Simulation summary

SnTiZr (space group #189) by DFT-PBEsol → wavenumber of the lowest-lying optical phonon at the Brillouin zone centre (negative if imaginary) 104.2 cm⁻¹
Al2Ga2InP5 (space group #8) by DFT-PBEsol → wavenumber of the lowest-lying optical phonon at the Brillouin zone centre (negative if imaginary) 68.09 cm⁻¹
Ga3ZnHf3 (space group #12) by DFT-PBEsol → wavenumber of the lowest-lying optical phonon at the Brillouin zone centre (negative if imaginary) 53.02 cm⁻¹
Ca6SeTe5 (space group #12) by MACE-MPA-0 (machine-learned potential) → wavenumber of the lowest-lying optical phonon at the Brillouin zone centre (negative if imaginary) 66.80 cm⁻¹
YHfN2 (space group R-3m) by DFT-PBEsol → wavenumber of the lowest-lying optical phonon at the Brillouin zone centre (negative if imaginary) 141.3 cm⁻¹
CuLaBaS3 (space group #11) by DFT-PBEsol → wavenumber of the lowest-lying optical phonon at the Brillouin zone centre (negative if imaginary) 48.05 cm⁻¹
Zr2PS2 (space group #166) by rVV10 → wavenumber of the lowest-lying optical phonon at the Brillouin zone centre (negative if imaginary) 92.18 cm⁻¹
MgCu5 (space group C2/m) by PET-OMAD-S (machine-learned potential) → wavenumber of the lowest-lying optical phonon at the Brillouin zone centre (negative if imaginary) 124.5 cm⁻¹